RhHgCd (space group P4/mmm) by phonons alone in PBEsol, at 300 K => electronic mean free path ℓ at T = 300 K 26.6 nm
LaPdAl3 (space group I4mm, No. 107) by phonons alone in PBEsol, at 300 K => electronic mean free path ℓ at T = 300 K 6.6 nm
TaH2 (space group P63mc, No. 186) by phonons alone in PBEsol, at 300 K => electronic mean free path ℓ at T = 300 K 9.2 nm
HfCuGeAs (space group P4/nmm, No. 129) by phonons alone in PBEsol, at 300 K => electronic mean free path ℓ at T = 300 K 23.2 nm
PaP (space group Fm-3m) by phonons alone in PBEsol, at 300 K => electronic mean free path ℓ at T = 300 K 20.6 nm
VRe (space group Pm-3m, No. 221) by phonons alone in PBEsol, at 300 K => electronic mean free path ℓ at T = 300 K 12.1 nm
Ni3CdBiS2 (space group R-3m, No. 166) by phonons alone in PBEsol, at 300 K => electronic mean free path ℓ at T = 300 K 7.8 nm
KCu2Si (space group R-3m) by phonons alone in PBEsol, at 300 K => electronic mean free path ℓ at T = 300 K 9.5 nm
Na2MgIn3 (space group P4/mmm, No. 123) by phonons alone in PBEsol, at 300 K => electronic mean free path ℓ at T = 300 K 10.5 nm
Zr2NH (space group P3m1, No. 156) by phonons alone in PBEsol, at 300 K => electronic mean free path ℓ at T = 300 K 12.4 nm
Hf2NiP (space group Amm2, No. 38) by phonons alone in PBEsol, at 300 K => electronic mean free path ℓ at T = 300 K 3.0 nm
NaAg2Sb (space group Cmcm, No. 63) by phonons alone in PBEsol, at 300 K => electronic mean free path ℓ at T = 300 K 6.8 nm